According to r²SCAN+U, Co$_{4}$SiO$_{8}$ in F$\bar{4}$3m has a mean atomic volume of 9 Å3/atom.

According to Boltzmann equation in PET-MAD, on a structure that the potential relaxed and DFT didn't, with Hg's mass set to 107.9, Hg$_{2}$Pb$_{2}$Ag$_{2}$O$_{5}$ in Pnna (temperature: 300, mass of: Hg, mass: 107.9) has an average κ$_{L}$ at room temperature (MLIP, BTE, one element's mass modified) of 0.96 W/m-K, a largest eigenvalue of the κ$_{l}$ tensor at room temperature (Peierls–Boltzmann equation, machine-learned force field, mass of one species rescaled) of 1.17 W/m-K, a lattice thermal conductivity along the least conductive direction at room temperature (BTE, machine-learned potential, atomic mass of one element changed) of 0.57 W/m-K, a κ$_{L}$,max/κ$_{L}$,min at room temperature with the mass of one element altered (MLIP, BTE) of 2.06, a mean lattice thermal conductivity κ$_{l}$ at room temperature from Boltzmann transport using an ML potential, with all elements monoisotopic and one assigned a different mass of 0.96 W/m-K and a MLIP-BTE average phonon linewidth normalized by frequency at room temperature with mass substitution on one element of 3.79 %.

At the Boltzmann equation in r²SCAN+rVV10 level, ZnBeTe2 in I-42d (temperature: 300) shows an average κ$_{lat}$ (r2SCAN+vdW, 300 K) of 16.8 W/m-K, a lattice thermal conductivity along the least conductive direction at room temperature (BTE, r2SCAN) of 15.89 W/m-K, a κ$_{L}$ anisotropy (max/min) at room temperature from the r²SCAN phonon BTE of 1.08, a r2SCAN BTE mode-averaged phonon linewidth normalized by frequency at room temperature of 0.50 % and a relative coherence contribution to the lattice thermal conductivity at room temperature (BTE, r2SCAN) of 1.00 %.

According to DFT (PBEsol), Zn(OH)2·H2O in P1 has a formation energy from the elements of -1.2 eV/atom.